Ca2Ag4ZnGa3 (P-4m2) / DFT (r2SCAN) / volume: 20.4 Å³/atom
triclinic LiMn2(PO4)2·2H2O (P1, No. 1) / r2SCAN+U / electrons per atom (filled shells, O 2p): 5.1 / band centre from the valence band top (filled shells, O 2p): -4.45 eV
BaRhSb (P213) / r2SCAN+rVV10 / unscreened plasma energy of free electrons: 2.23 eV / lowest plasmon: 11.21 eV / sunlight absorbed by an opaque piece: 50 % / daylight through a 10 nm film: 29 % / mean interband ε2 from 800 to 2500 nm: 24
orthorhombic WYN3 (Pmc2_1, No. 26) / r2SCAN shifted to the HSE06 gap / theoretical onset above band gap: 0.47 eV / onset of direct absorption at 10 per μm: 3.54 eV / direct absorption at 589 nm: 0.00 per μm / efficiency of an ideal solar cell 0.5 μm thick by direct absorption: 3.4 %
triclinic CrCoKF6 (P-1, No. 2) / r2SCAN+U / mean Bader basin volume (K): 23.0 Å³ / mean Bader basin volume (Co): 9.2 Å³ / mean Bader basin volume (Cr): 7.4 Å³ / mean Bader basin volume (F): 15.0 Å³
monoclinic Al2Zn2Mg7 (C2/m, No. 12) / DFT (r2SCAN) / reflectance (450 nm): 86 % / reflectance (550 nm): 85 % / reflectance (633 nm): 86 % / reflectance (650 nm): 86 %
tetragonal ZnNi4 (I4/m, No. 87) / DFT (r2SCAN) / interband ε2 (0.5 eV): 68 / interband ε2 (0.75 eV): 58 / interband ε2 (1 eV): 46 / interband ε2 (1.25 eV): 39 / interband ε2 (1.5 eV): 27 / interband ε2 (2 eV): 19
orthorhombic SnPd5Mg6 (Immm, No. 71) / DFT (r2SCAN) / elastic constant (C11): 155 GPa / elastic constant (C12): 83.3 GPa / elastic constant (C13): 41.9 GPa / elastic constant (C22): 98.3 GPa / elastic constant (C23): 91.0 GPa / elastic constant (C33): 147 GPa
monoclinic C7H9NO3 (P2_1/c, No. 14) / r2SCAN+rVV10 / electrons per atom (filled shells, N 2p): 4.2 / band centre from the valence band top (filled shells, N 2p): -7.49 eV
monoclinic Ca3P2O8 (P2_1/c, No. 14) / DFT (r2SCAN) / mean Bader basin volume (Ca): 13.2 Å³ / mean Bader basin volume (P): 2.8 Å³ / mean Bader basin volume (O): 18.5 Å³
C7H13ClOPdS (P-1) / r2SCAN+rVV10 / electrons per atom (filled shells, Pd 4d): 8.9 / band centre from the valence band top (filled shells, Pd 4d): -1.67 eV / electrons per atom (filled shells, H 1s): 0.7 / band centre from the valence band top (filled shells, H 1s): -5.33 eV / electrons per atom (filled shells, C 2p): 2.9 / band centre from the valence band top (filled shells, C 2p): -5.03 eV
monoclinic IrPuRbO6 (C2/m, No. 12) / DFT (r2SCAN) / states at Fermi level with spin-orbit coupling: 0.13 per eV per atom
orthorhombic BaSi (Cmcm, No. 63) / DFT (r2SCAN) / reflectance (450 nm): 43 % / reflectance (550 nm): 42 % / reflectance (633 nm): 37 % / reflectance (650 nm): 36 %
orthorhombic AlZn2Cu (Pmmn, No. 59) / DFT (r2SCAN) / states at the Fermi level per eV per atom of its element (Cu 3d): 0.057 / states at the Fermi level per eV per atom of its element (Zn 3d): 0.008 / states at the Fermi level per eV per atom of its element (Al 3p): 0.25
cubic InZnSc2 (Fm-3m, No. 225) / DFT (r2SCAN) / plasma frequency: 3.24 eV / rms Fermi velocity: 3.25 ×10⁵ m/s / resistivity times mean free path: 17.0 ×10⁻¹⁶ Ω m² / spin polarisation of current: -14 %
α-P4S4 (C2/c) / r2SCAN+rVV10 / elastic constant (C11): 22.0 GPa / elastic constant (C12): 8.8 GPa / elastic constant (C13): 6.5 GPa / elastic constant (C22): 17.5 GPa / elastic constant (C23): 12.3 GPa / elastic constant (C33): 19.9 GPa